First-principles data

According to revPBE, CHfNNb [P4/mmm, #123] has a mean density of states in a window of roughly ±0.4 eV centred on E_F of 0.364 states/eV per atom.
At the rev-vdW-DF2 level, boron arsenide (BAs) [P6₃/mmc, #194] shows a lattice parameter a of 3.389 Å, a crystallographic density D_x of 3.892 g/cm³, a mean NN distance of 1.956 Å and a mean layer spacing of 3.679 Å. Experiment gives BAs (F-43m) a density of 5.22 g/cm³.
At the HSE level, neutral Pᵢ in Al₂AsP [R3m, #160] (-1% equibiaxial strain in (0001) ∥ cubic {111}, supercell size: 28 atoms) shows a calculated widest band gap in the vicinity of the Fermi level of 0.610 eV, a calculated highest occupied to lowest unoccupied eigenvalue gap of 0.419 eV, a net μ_spin per cell of 0.999 Bohr magnetons and a highest spin moment of any atom of 0.156 Bohr magnetons.
According to PET-MAD-S 1.6 (machine-learned potential), a (110)-oriented vacancy-ordered double perovskite cesium hexachlorostannate surface (14.6 Å thin film) has a surface energy σ of 0.12 J/m².
According to GGA-PBEsol, the (11-20) surface of ScBC [P63/mmc] (5.8 Å film) has a surface energy σ of 2.55 J/m².
At the HSE level, C₂SiZr [P3m1, #156] shows a calculated direct gap E_g,dir of 1.884 eV.
At the DFT-LDA level, a (100)-oriented As₅Ga₂In₃ surface [I-4m2, #119] (4.3 Å thin film) shows an electron affinity (EA) of 4.12 eV.
At the GGA-PBE level, a (100)-oriented α-PbO2-type tin dioxide surface (4.8 Å thin film) shows a mean NN distance of 2.004 Å, a distance between the top and bottom atomic planes of the slab of 4.616 Å and a shortest interatomic distance of 1.983 Å.
According to vdW-DF-cx, a sheet of In₂SSe [Cm, #8] (1 layer thick) has an IP of 6.11 eV.
According to GGA-PBEsol, Al₃N₅ScY [Cm, #8] has a reciprocal of the direction-averaged inverse hole effective mass of 0.503 m₀ and an enthalpy of mixing ΔH_mix from the C2/m end members YSc₄N₅ and YAl₄N₅ of 46.16 meV/atom.
According to PBEsol+D3, N substituting for O (site 4 of 5) in LaP3O9 [C2221] (1 in 18) (remark: doubtful: differences from other cells or methods may come from unequal k-meshes, smearings or other settings) has a highest spin moment of any atom of 0.805 Bohr magnetons.
According to GGA-PBE, Te_As in AsIn₃P₂ [I-4m2, #119] (on 1 of 5 sublattice sites) has a calculated widest band gap in the vicinity of the Fermi level of 0.218 eV and a calculated highest occupied to lowest unoccupied eigenvalue gap of 0.000 eV.